Simulation summary

We ran DFT-LDA on tetragonal Sn2Ge2Se3Te [P4/mmm] and found that its enthalpy of formation is -0.21 eV per atom.
We ran rev-vdW-DF2 on trigonal B2NAs [P3m1] and found that its enthalpy of formation is 0.27 eV per atom.
We ran DFT-LDA on HfSiGe2 [P-4m2] and found that its enthalpy of formation is 0.41 eV per atom.
When rhombohedral Mo4S7Se [R3m] is calculated with DFT (PBE), the enthalpy of formation is -0.62 eV per atom.
We ran revTPSS on trigonal Al3B3N4P2 [P3m1] (remark: doubtful: it includes the strain energy of another functional's geometry) and found that its enthalpy of formation is -0.10 eV per atom.
We ran DFT (PBEsol) on rhombohedral AgNO3 (silver(I) nitrate) [R3m] and found that its enthalpy of formation is -0.30 eV per atom. Experimentally, AgNO3 (Pbca) has a formation enthalpy of -124.4 kJ/mol (298 K).
When rhombohedral SbB5N6 [R32] is calculated with DFT-LDA (remark: doubtful: it includes the strain energy of another functional's geometry), the enthalpy of formation is -0.68 eV per atom.
When monoclinic InYAl2N4 [Cm] is calculated with PET-OMAD-S (machine-learned potential), the enthalpy of formation is -0.97 eV per atom.
We ran SevenNet-l3i5+D3(BJ) (machine-learned potential) on tetragonal Li2MgTa2O7 [I4/mmm] and found that its enthalpy of formation is -2.57 eV per atom.
When SrAl2HfO6 [P4/mmm] is calculated with DFT-LDA (remark: doubtful: it includes the strain energy of another functional's geometry), the enthalpy of formation is -3.30 eV per atom.
When MgPbO2 [P4/nmm] is calculated with r²SCAN+rVV10, the enthalpy of formation is -1.97 eV per atom.
When monoclinic TaIrO4 [P21/c] is calculated with DFT (PBE), the enthalpy of formation is -1.71 eV per atom.
When trigonal Sn5Ge11 [P3m1] is calculated with DFT-LDA, the enthalpy of formation is 0.07 eV per atom.
We ran MACE-MPA-0 (machine-learned potential) on orthorhombic TaNbN2 [Imm2] and found that its enthalpy of formation is -1.09 eV per atom.
When tetragonal MgCdZn6S8 [P-42m] is calculated with SevenNet-0 (machine-learned potential), the enthalpy of formation is -0.85 eV per atom.
We ran DFT-LDA on trigonal InAuSb2 [P3m1] (remark: doubtful: it includes the strain energy of another functional's geometry) and found that its enthalpy of formation is 0.10 eV per atom.